Simulation summary

Crystal & Space group & Theory & Result \\
\hline
Ti3TaN & Pm-3m & r²SCAN & electrons per atom (filled shells, Ti 3d) 2.8; band centre from the Fermi level (filled shells, Ti 3d) -1.76 eV; electrons per atom (filled shells, Ta 5d) 4.1; band centre from the Fermi level (filled shells, Ta 5d) -1.33 eV; electrons per atom (filled shells, N 2p) 4.2; band centre from the Fermi level (filled shells, N 2p) -4.99 eV \\
Sr₂IrPd₃Sb₄ & P4̄m2 & r²SCAN & electrons per atom (filled shells, Sb 5p) 3.6; band centre from the Fermi level (filled shells, Sb 5p) -3.60 eV \\
RbAgRhF₆ & P312 & r²SCAN & field gradient Vzz (Rb) -1.84 ×10²¹ V/m²; field gradient's asymmetry (Rb) 0.00; quadrupole coupling size (Rb) 5.94 MHz; highest NQR line (Rb) 2.97 MHz; field gradient Vzz (Ag) 5.37 ×10²¹ V/m²; field gradient's asymmetry (Ag) 0.00 \\
Sr₃Ce₂ZrAs₆ & C2/m & r2SCAN+rVV10 & distance to the next valence band 0.00 eV \\